Simulation summary

Within r²SCAN with semicore states, a Zn atom (bonded to 4 O at 2.00 to 2.06 Å) in a-InGaZnO₄ (cooling rate 3 K/ps) (undefected host, quenched structure no. 4) (remark: such values missed their lab check; a learned potential made the glass) is found to have a ⁶⁷Zn C_Q of 10.5 MHz.